| Crystal | Space group | Method | Remark | Density of states within about 0.4 eV of the Fermi level [states/eV per atom] | Spin polarisation near the Fermi level [%] | Largest spin moment on one atom [μB] |
|---|---|---|---|---|---|---|
| Mn$_{7}$Pd$_{9}$ | I4/mmm, no. 139 | DFT-PBEsol | not the ground state | 0.485 | -19.82 | 3.896 |